First-principles data

Within DFT (PBEsol), wurtzite AlN co-doped with Ca (16.7% of cation sites) and Zr (16.7% of cation sites) ((0001)-oriented film at +2% biaxial strain, single Al32Ca8Zr8N48 special quasirandom structure) (remark: not checked against measurements) is found to have an ε⊥^S (static, E ⊥ c) of 11.16 and a low-frequency dielectric constant for E ∥ c, clamped cell of 15.04.